{"formula": "α-cristobalite SiO2(101) with 4.9 single silanols per nm²", "case": "reaction O-HfCl3* + OH → O-HfCl2(OH)* + Cl (ligand's substitution by a radical; following O-H* + HfCl4 → O-HfCl3* + HCl; the grafted Hf is bonded to one O and one OH of the surface), 1.63 nm² cell", "xc": "rev-vdW-DF2//r2SCAN+rVV10", "remark": "not checked against measurements; a lower path may exist; an electron probably moves on adsorption; the saddle may be that of another motion; the surface has already gained unpaired spins", "activation barrier (from the adsorbed state) [eV]": 0.65, "overall barrier (largest rise from any state to a later one, desorption included) [eV]": 1.03}
{"formula": "the reaction CoH(PF3)* → Co(PF3)* + H* on Al/Co-terminated CoAl(110)", "xc": "r2SCAN+rVV10//rev-vdW-DF2", "remark": "the same calculation in rev-vdW-DF2 missed its lab check; a ligand is bound by another atom than usual; the energy of spin polarization is rev-vdW-DF2's; the program warned about an electronic state; may be too high, as its change with spin is borrowed; the slab's lower magnetic state isn't used", "activation barrier from the adsorbed reactant [eV]": 0.27}
{"formula": "an isolated pair of neutral Mg and Ba atoms", "case": "lowest electronic state found, relative to the separate atoms", "xc": "scalar-relativistic PBE0", "remark": "not checked against measurements", "interaction energy (0.2 Å apart) [eV]": 11528.2, "interaction energy (0.25 Å apart) [eV]": 7119.1, "interaction energy (0.3 Å apart) [eV]": 4739.8, "interaction energy (0.35 Å apart) [eV]": 3271.6, "interaction energy (0.4 Å apart) [eV]": 2302.6, "interaction energy (0.45 Å apart) [eV]": 1667.0}
{"formula": "the gas-phase dissociation GaMe2(GeH3) → GaMe(GeH3) + CH3", "xc": "CCSD(T)//ωB97X-D3(BJ)", "remark": "not checked against measurements", "bond dissociation energy at 0 K [eV]": 3.17}
{"formula": "dissociation of Fe(C2H4)(CO)4⁺ into Fe(C2H4)(CO)3 and CO⁺ in the gas phase", "xc": "ωB97M-V//ωB97X-D3(BJ)", "remark": "not checked against measurements; the double hybrid and the other functionals disagree; a ground state's spin is unsure", "dissociation energy at 0 K [eV]": 8.35}
{"formula": "Al(CH3CH(CH2)CH3)2Br* on Al-terminated Al3Ta(110)", "xc": "optB88-vdW//rev-vdW-DF2", "remark": "the same calculation in rev-vdW-DF2 missed its lab check on binding energies; some starts fell apart, so it may be short-lived", "harmonic free energy of adsorption at 10 Pa (200 °C) [eV]": -0.27, "harmonic free energy of adsorption at 10 Pa (300 °C) [eV]": 0.04, "harmonic free energy of adsorption at 10 Pa (400 °C) [eV]": 0.34}
{"formula": "dissociation of gaseous RhS into Rh and S atoms", "xc": "CCSD(T)//ωB97X-D3(BJ)", "remark": "not checked against measurements; some of this molecule's thresholds have a large triples correction; a ground state's spin is unsure; an atom's spin-orbit lowering may be too small", "bond dissociation energy at 0 K [eV]": 3.55}
{"formula": "Al2O3 on In3GaZn2O8 (both amorphous)", "case": "Zn atom (bonded to 4 O at 1.90 to 2.29 Å; 2.2 Å from the defect's centre; 3.3 Å into the amorphous In3GaZn2O8 from the interface) at an O vacancy (charge +2; 2.8 Å into the amorphous In3GaZn2O8 from the interface) in a stack", "xc": "r2SCAN ΔSCF on HSE06 geometries", "remark": "atoms' shifts narrowly missed their lab check; one small model of the interface; includes a wider rearrangement of the stack; atoms move off their sites", "core-level Zn 2p binding-energy shift (relative to the mean line inside the amorphous In3GaZn2O8 without the defect) [eV]": 1.05}
{"formula": "clean Cu(111)", "case": "F atom (bonded to Mo, and to Cu of the surface; one of 3 alike) of intact adsorbed MoF6, coverage 1.14 per nm²", "xc": "r2SCAN ΔSCF on r2SCAN+rVV10 geometries", "remark": "its lab check passed, but had no case like this", "core-level F 1s binding energy (from the Fermi level, calibrated to one measured line) [eV]": 683.86}
{"formula": "AlN:Sc (4.17 cat%), layered hexagonal structure with the layers fixed flat", "case": "stress-free, one quasi-random Al46Sc2N48 cell", "xc": "DFT-LDA", "remark": "not checked against measurements", "energy relative to the wurtzite phase [meV per formula unit]": 157.0}
{"formula": "clean TiN(100) surface", "case": "MoCl5 adsorbed on a full inhibitor layer of pyrrole (bound by pyrrole → C4H4N* + ½ H2; 3.9 per nm²), less one molecule per cell,, 1.78 nm² cell, gas at 10 Pa", "xc": "transition-state theory on r2SCAN+rVV10", "remark": "not checked against measurements; with estimated vibrations", "log10 of the equilibrium fractional coverage by the intact molecule, ignoring reactions (400 °C)": 0.0}
{"formula": "reaction SiCl* → Cl* + Si* on Si-terminated TiSi(210) (axes b < c < a)", "xc": "harmonic transition-state theory on rev-vdW-DF2", "remark": "this method missed its lab check on barriers", "log10 of the forward rate constant in s⁻¹ (200 °C)": 11.6, "log10 of the forward rate constant in s⁻¹ (300 °C)": 11.8, "log10 of the forward rate constant in s⁻¹ (400 °C)": 12.0, "log10 of the backward rate constant in s⁻¹ (300 °C, per site at unit coverages)": 9.1}